crystal; space group; case; theory; mean atomic volume [Å³ per atom]
WMoS3Te; #156; biaxial ε∥ = -0.8%, (0001) plane; PBE+D3(BJ); 19